Simulation summary

Within r2SCAN, a (211)-oriented cubic NbBaO3 surface is found to have a vacuum work function of 2.55 eV.
Th3P4-type La3S4 was studied in r2SCAN, where its shear modulus equals 26 GPa and its modulus of elasticity equals 71 GPa.
Within r2SCAN, a (013)-oriented orthorhombic PdFe2 surface (space group Immm) is found to have a vacuum work function of 4.63 eV.
tetragonal ordered Mg0.8Cd0.2Sb2 (space group I4_1) (temperature: 300) was studied in r2SCAN+rVV10, where its lattice thermal conductivity along the c axis at 300 K (BTE, r2SCAN) equals 2.57 W m-1 K-1.